Crystal, System, Method, Remark, Result
cubic indium sesquioxide, "complex formed by a Zn-on-In substitution and a F interstitial, charge -1, spin 1/2, on the In site with 6 O at a mean 2.18 Å, about C1 symmetry, nucleus: F with 2 In at 2.13 to 2.15 Å and 1 O at 2.34 Å, part of the defect, 2.34 Å from the atom with the most spin", r²SCAN on HSE06 geometries, -, atomic spin population (Voronoi partitioning) 0.058 electrons
amorphous In-Ga-Zn oxide (In:Ga:Zn = 1:4:1), "In atom (bonded to 5 O; 2.44 Å from the defect) at an O vacancy holding one H (charge +1; as H on metal; the missing O was bonded to 1 In and 2 Ga; nearest metals Ga at 1.8 Å, Ga at 1.9 Å, In at 2.4 Å, Ga at 3.2 Å and Ga at 3.5 Å)", r2SCAN, "such values missed their lab check, which had only other elements; a learned potential made the glass", indium-115 quadrupolar coupling C_Q 281 MHz; quadrupole asymmetry parameter η 0.44